Calculated properties

At the r²SCAN level, the (Ca$_{\mathrm{Al}}$ + V$_{\mathrm{N}}$) complex in w-aluminium nitride (μ$_{tot}$(q = 0) = 0 μB, μ$_{tot}$(q = -1) = 1 μB) (remark: this method missed its lab check) shows a transition level above valence band (0/-1) of 3.99 eV and a transition level below conduction band (0/-1) of 0.91 eV.